Calculated properties

With SevenNet-l3i5 (machine-learned potential), we obtain for Hf2Zr2TiN5 (space group R-3m) (-0.5% biaxial strain in the (0001) plane) a strain energy per atom of 0.749 meV per atom and an average in-plane normal stress (+ tensile, − compressive) of -2.089 GPa.

Calculations on Cd2STe (space group P3m1) (+0.5% uniaxial strain along [11-20]) with PBE+D3 yield a strain energy per atom of 0.072 meV per atom and an axial stress under uniaxial loading (tensile positive) of 0.176 GPa.

With EAM (force field), we obtain for WCo3PtNi3 (space group P-4m2) (+2% uniaxial strain along [110], other dimensions held) a strain energy per atom of 4.065 meV per atom and an axial stress under uniaxial loading (tensile positive) of 5.309 GPa.

With rigid-ion Morse (force field), we obtain for BaSrTi2O6 (space group Amm2, No. 38) ((001) biaxial strain, ε = +4.5%) (remark: doubtful) a strain energy per atom of 49.70 meV per atom and an average in-plane normal stress (+ tensile, − compressive) of 13.21 GPa.

Calculations on HfWO5 (space group Pmn21, No. 31) ((010) biaxial strain, ε = -0.5%) with DFT (LDA) yield a strain energy per atom of 1.126 meV per atom and an average in-plane normal stress (+ tensile, − compressive) of -2.284 GPa.

With rev-vdW-DF2, we obtain for ordered W0.25Mo0.75Se2 (space group Pmm2, No. 25) ((010) biaxial strain, ε = -3.6%) a strain energy per atom of 39.37 meV per atom and an average in-plane normal stress (+ tensile, − compressive) of -8.861 GPa.

With PET-OMat-S (machine-learned potential), we obtain for ordered Ge0.625Si0.375 (space group P3m1, No. 156) ((0001) biaxial strain, ε = +3%) a strain energy per atom of 20.05 meV per atom and an average in-plane normal stress (+ tensile, − compressive) of 4.477 GPa.

With PBE+D3(BJ), we obtain for tetradymite-type Sb2SeTe2 (space group R-3m, No. 166) (+1.6% (0001) biaxial strain, out-of-plane dimension fixed) a strain energy per atom of 4.935 meV per atom and an average in-plane normal stress (+ tensile, − compressive) of 1.627 GPa.

Calculations on K2S2O4ClF (space group Pm, No. 6) (uniaxial [100] strain of -1%) with SevenNet-l3i5 (machine-learned potential) yield a strain energy per atom of 0.110 meV per atom and an axial stress under uniaxial loading (tensile positive) of -0.165 GPa.

With PET-MAD-S 1.6 (machine-learned potential), we obtain for hexagonal MoP (-2.4% (0001) biaxial strain, out-of-plane dimension fixed) a strain energy per atom of 22.57 meV per atom and an average in-plane normal stress (+ tensile, − compressive) of -10.87 GPa.

Calculations on CuInGeSe4 (space group I-4, No. 82) ((001) biaxial strain, ε = -1%) with SevenNet-0+D3(BJ) (machine-learned potential) yield a strain energy per atom of 0.484 meV per atom and an average in-plane normal stress (+ tensile, − compressive) of -0.301 GPa.

Calculations on ordered GaP0.4As0.6 (space group I-4m2, No. 119) (uniaxial [100] strain of +1%) with GFN1-xTB (tight binding) yield a strain energy per atom of 0.620 meV per atom and an axial stress under uniaxial loading (tensile positive) of 0.856 GPa.

With MACE-MPA-0+D3(BJ) (machine-learned potential), we obtain for CdZnSn2O6 (space group R3, No. 146) (+3% (10-10) biaxial strain, out-of-plane dimension fixed) a strain energy per atom of 19.11 meV per atom and an average in-plane normal stress (+ tensile, − compressive) of 7.420 GPa.

Calculations on Fe2PtNi9 (space group P4/mmm, No. 123) (uniaxial [100] strain of -1%) with EAM (force field) yield a strain energy per atom of 0.363 meV per atom and an axial stress under uniaxial loading (tensile positive) of -1.013 GPa.

With PW91, we obtain for ordered Cd0.5Zn0.5Se (space group R3m, No. 160) ((0001) biaxial strain, ε = +3%) a strain energy per atom of 12.70 meV per atom and an average in-plane normal stress (+ tensile, − compressive) of 2.499 GPa.

With DFT-PBE, we obtain for Pb2SeTe (space group P4/mmm) (+1.5% uniaxial strain along [110]) a strain energy per atom of 2.287 meV per atom and an axial stress under uniaxial loading (tensile positive) of 1.466 GPa.